Computed values

Q: What does the study of a defect (r2SCAN, against HSE06's band edges) give for antisite Li on the Ta sublattice (Li_Ta) in Li2NbO6Ta (space group R3, rhombohedral)?
A: The E_f(defect) at E_F = (E_V + E_C)/2 for the most favorable chemical potentials is 2.91 eV.

Q: What does the study of a defect (r2SCAN, against HSE06's band edges) give for Mn incorporated on the Al sublattice (Mn_Al) in AlO4Ta (space group C2/m, monoclinic)?
A: The E_f(defect) at E_F = (E_V + E_C)/2 for the most favorable chemical potentials is 0.29 eV.

Task: estimate the the study of a defect (r2SCAN+rVV10, against HSE06's band edges) result for Ag incorporated on the Zn sublattice (Ag_Zn) in ordered Cd0.875Zn0.125Te (space group F-43m, cubic).
Answer: E_f(defect) at E_F = (E_V + E_C)/2 for the most favorable chemical potentials 0.08 eV and E_form (lowest-energy defect site, midgap E_F, growth conditions favouring the defect) 0.08 eV

Q: What does the study of a defect (r2SCAN+rVV10, against HSE06's band edges) give for I on Te's site in Bi4Te3S3 (space group R3m)?
A: The E_f(defect) at E_F = (E_V + E_C)/2 for the most favorable chemical potentials is 0.06 eV.

Task: estimate the the study of a defect (r2SCAN, against HSE06's band edges) result for La incorporated on the Ti sublattice (La_Ti) in O8Ti3Zn2 (space group P6_3mc, hexagonal).
Answer: E_f(defect) at E_F = (E_V + E_C)/2 for the most favorable chemical potentials 2.84 eV

Q: What does the study of a defect (r2SCAN+rVV10, against HSE06's band edges, with one trapped carrier's self-interaction removed) give for Cu incorporated on the Hg sublattice (Cu_Hg) in cinnabar-type HgSe (space group P3_221, trigonal)?
A: The E_f(defect) at E_F = (E_V + E_C)/2 for the most favorable chemical potentials is 0.59 eV.

Task: estimate the the study of a defect (r2SCAN, against HSE06's band edges) result for interstitial Cd in wurtzite CdTe (space group P63mc).
Answer: E_f(defect) at E_F = (E_V + E_C)/2 for the most favorable chemical potentials 1.17 eV and interstitial E_f at E_F = E_g/2 (elemental chemical potential) 1.17 eV

Task: estimate the the study of a defect (r2SCAN+rVV10, against HSE06's band edges, with one trapped carrier's self-interaction removed) result for antisite Dy on the Cs sublattice (Dy_Cs) in CsDy5S8 (space group C2/m, monoclinic).
Answer: E_f(defect) at E_F = (E_V + E_C)/2 for the most favorable chemical potentials 0.35 eV

Task: estimate the the study of a defect (r2SCAN+rVV10, against HSE06's band edges, with one trapped carrier's self-interaction removed) result for Cu incorporated on the Cd sublattice (Cu_Cd) in ordered CdTe0.25Se0.75 (space group Pmm2, orthorhombic).
Answer: E_f(defect) at E_F = (E_V + E_C)/2 for the most favorable chemical potentials 0.37 eV

Task: estimate the the study of a defect (r2SCAN+rVV10, against HSE06's band edges, with one trapped carrier's self-interaction removed) result for Sb incorporated on the Se sublattice (Sb_Se) in AlAsCdSe (space group R3m, rhombohedral).
Answer: E_f(defect) at E_F = (E_V + E_C)/2 for the most favorable chemical potentials 1.34 eV

Task: estimate the the study of a defect (r2SCAN+rVV10, against HSE06's band edges) result for Cl on Te's site in NiAs-type MgTe (space group P63/mmc).
Answer: E_f(defect) at E_F = (E_V + E_C)/2 for the most favorable chemical potentials 0.01 eV

Task: estimate the the study of a defect (r2SCAN, against HSE06's band edges) result for interstitial Li in Sc3IrO6 (space group R-3).
Answer: E_f(defect) at E_F = (E_V + E_C)/2 for the most favorable chemical potentials 2.67 eV and interstitial E_f at E_F = E_g/2 (elemental chemical potential) 0.03 eV